Experiment gives Li2SnSe3 (monoclinic) a density of 4.078 g/cm³ (single crystal, calculated from X-ray cell). Within r2SCAN+rVV10, Li2SnSe3 (space group Imm2) is found to have a crystallographic density Dx of 4.07 g/cm³, a formation energy ΔEcp relative to the most competing phases of 7 meV atom⁻¹ and a cohesive energy of 3.41 eV atom⁻¹.
Ti6RhTe (space group Pm-3) was studied in DFT (PBE), where its E_f equals -0.39 eV atom⁻¹.